{"formula": "clean m-HfO2(-111)", "case": "W atom (in Cl5W; bonded to 5 Cl, and to O of the surface) of reacted WCl6 (split into Cl5W (on Hf and O) and Cl (on Hf)), adsorbate coverage of 0.76 per nm²", "xc": "r²SCAN on r²SCAN+rVV10 geometries", "remark": "other products may be lower", "Bader charge of W (ground state) [e]": 2.60}
{"formula": "clean (110) surface of tungsten", "case": "surface W atom (bonded to 10 W, and to C of the adsorbate; level with the adsorbate-free surface's top heavy atom) beside the adsorbed product of the step GaMe3 → GaMe2* + Me*, adsorbate coverage of 0.88 per nm²", "xc": "r²SCAN on r²SCAN+rVV10 geometries", "remark": "the product may have lower forms", "Bader charge of W (ground state) [e]": 0.21, "Bader charge of W (with the core hole, counting its charge) [e]": -0.38}
{"formula": "RuSi", "sg": "Pm-3m", "case": "W on Ru's site", "xc": "DFT-r2SCAN", "Bader charge of W [e]": -0.06, "magnetic moment of W [μB]": 0, "relaxation volume [Å³]": 2.3, "shortest W-Si distance [Å]": 2.52, "shortest W-Ru distance [Å]": 2.98}
{"formula": "IrSi", "sg": "Pnma", "case": "vacancy-assisted W migration, Ir sublattice, paired with V_Ir, lattice parameters b < a < c", "xc": "DFT-r2SCAN", "Bader charge of W (in the lowest state) [e]": 0.71, "magnetic moment of W (in the lowest state) [μB]": 0.33, "relaxation volume (in the lowest state) [Å³]": -2.1, "shortest W-Si distance (in the lowest state) [Å]": 2.48, "shortest W-Ir distance (in the lowest state) [Å]": 2.69}
{"formula": "an extra W atom in amorphous HfO2", "case": "charge +4, mean over cells' lowest sites", "xc": "DFT-r2SCAN", "remark": "a learned potential made the glass", "Bader charge of W [e]": 2.40, "net spin moment [μB]": 1}
{"formula": "Si0.5Ge0.5(100), with OH on each dimer's Si and H on its Ge, on alternate sides of the row", "case": "W atom (in F5W; bonded to 5 F, and to O of the surface) of the adsorbed product of the step O-H* + WF6 → O-WF5* + HF, coverage 0.82 per nm²", "xc": "r²SCAN on r²SCAN+rVV10 geometries", "remark": "one random arrangement of the alloy; the product may have lower forms; less sure, as electrons probably drifted into a level that the hole pulls down", "Bader charge of W (with the core hole, counting its charge) [e]": 3.03, "adsorbate's gain of Bader electrons with the core hole (which overstates the charge transfer)": 0.91}
{"formula": "tungsten interstitial in amorphous Zr2Al2O7", "case": "charge state q = 0, arithmetic mean over cells", "xc": "DFT-r2SCAN", "remark": "a learned potential made the glass", "Bader charge of W (at the transition state of migration) [e]": 0.81, "net spin moment (at the transition state of migration) [μB]": 1, "distance from W to its nearest atom (at the transition state of migration) [Å]": 1.92, "strain energy of the glass (at the transition state of migration) [eV]": 6.44}
{"formula": "tungsten interstitial in amorphous GeS2", "case": "charge state q = +2, lowest-energy site per supercell, averaged over supercells", "xc": "DFT-r2SCAN", "remark": "a learned potential made the glass; the guest binds to a flaw of the glass in some cells", "Bader charge of W [e]": 1.81, "net spin moment [μB]": 0.0}
{"formula": "PtAl2", "sg": "Fm-3m", "case": "vacancy-assisted W migration, replacing aluminum, with an aluminum-site vacancy as its partner", "xc": "DFT-r2SCAN", "Bader charge of W (in the lowest state) [e]": 0.92, "magnetic moment of W (in the lowest state) [μB]": 0, "relaxation volume (in the lowest state) [Å³]": -4.2, "shortest W-Pt distance (in the lowest state) [Å]": 2.52, "shortest W-Al distance (in the lowest state) [Å]": 2.94}